Simulation summary

Formula & Symmetry & Method & Optical absorption per unit volume of a small spherical particle in water between 400 and 700 nm [μm²/μm³] & Optical absorption per unit volume of a small spherical particle in water between 700 and 1350 nm [μm²/μm³] \\
\hline
ScZrRuRh intermetallic & F-43m, No. 216 & r2SCAN meta-GGA & 15 & 4.9 \\
Ca3Mg2In9 & Immm & r2SCAN meta-GGA & 10 & 4.4 \\